First-principles data

DFT-r2SCAN gives Cs4H4S3Se [#8] (remark: doubtful: the cell and its end members may not have kept one structure) a mixing enthalpy with respect to P21/m CsHS and P21/m CsHSe of 1.729 meV/atom. PET-OMAD-S (machine-learned potential) gives ordered In0.25Ga0.75As [#25] (biaxial ε_∥ = +1%, (010) plane) a strain energy per atom of 1.784 meV/atom and a mean biaxial stress (tension positive) of 1.193 GPa. DFT-PBEsol gives AlAs3BiGa3 [#160] a formation energy of -0.2 eV per atom. DFT-PBEsol predicts that Ge2HfSi4Ta2 [#21] has a formation energy of -0.5 eV per atom.